Calculated properties

(101) surface of α-cristobalite SiO₂ with a single-silanol density of 4.9 nm⁻², C atom (in a molecule with no bond to the surface; bonded to 3 H and Si; one of 3 alike) of intact adsorbed trimethyl(pyrrolidino)silane, coverage 0.61 per nm² by PBEsol ΔSCF on r²SCAN+rVV10 geometries (remark: its lab check passed, but had no case like this) -> C 1s XPS binding energy referred to the vacuum level of the surface before adsorption and calibrated to a single measured peak 289.62 eV
Ru(0001)-p(2×2)-O (θ = 1/4, hcp sites), C atom (bonded to 3 H and C; 2.1 Å above the adsorbate-free surface's top heavy atom) of intact adsorbed acetylacetone (enol), coverage 0.99 per nm² by PBEsol ΔSCF on r²SCAN+rVV10 geometries (remark: its lab check passed, but had no case like this) -> C 1s core-level binding energy (CLBE, Fermi-level reference, aligned to one measured peak) 284.57 eV